Simulation summary

| Crystal | Space group | System | Theory | Remark | Substitution energy E_sub [eV] |
|---|---|---|---|---|---|
| vaesite (NiS2) | - | selenium-on-sulfur substitution, 1 in 16 | MACE-MPA-0 (machine-learned potential) | - | 0.14 |
| MoSeTe | P-3m1, trigonal | phosphorus-on-selenium substitution, 1 in 8 | DFT (LDA) | doubtful: it includes the strain energy of another functional's geometry | 0.95 |
| Mn3Na2O7 | P-1, triclinic | hydrogen-on-oxygen substitution (site 5 of 7), 1 in 14 | DFT-PBEsol | - | 3.58 |
| SnTaS2Se2 | Pm, monoclinic | chlorine-on-selenium substitution (next to 2 Sn and 1 Ta), 1 in 8 | DFT (LDA) | doubtful: it includes the strain energy of another functional's geometry | -1.43 |
| Ba2LiOsO6 | Fm-3m | W substituting for Os, 1 in 4 | PET-MAD-S 1.6 (machine-learned potential) | - | -5.15 |
| Sn2TiSSe5 | P3m1, trigonal | chlorine-on-selenium substitution (site 5 of 5), 1 in 20 | WC | doubtful: it includes the strain energy of another functional's geometry | -0.75 |
| L12 Tl3La | - | cadmium-on-thallium substitution, 1 in 24 | vdW-DF-cx | doubtful: it includes the strain energy of another functional's geometry | 0.16 |
| GaCd2CuSe4 | I-42m, tetragonal | lead-on-gallium substitution, 1 in 4 | DFT-PBE | - | 1.11 |
| YPtSb | F-43m | Sc substituting for Y, 1 in 8 | DFT-PBE | - | 0.24 |
| CuSr2AsO6 | Fm-3m, cubic | indium-on-arsenic substitution, 1 in 4 | DFT-r2SCAN | doubtful: it includes the strain energy of another functional's geometry | 1.99 |
| NiPtIr2Si4 | Pm, monoclinic | zinc-on-iridium substitution (next to 2 Ir, 2 Ni and 6 Si), 1 in 8 | PET-OMAD-S (machine-learned potential) | - | 1.83 |
| ZrN | I4/mmm | W substituting for Zr, under -0.75% of biaxial strain in the (001) plane, 1 in 16 | DFT-PBE | - | 3.80 |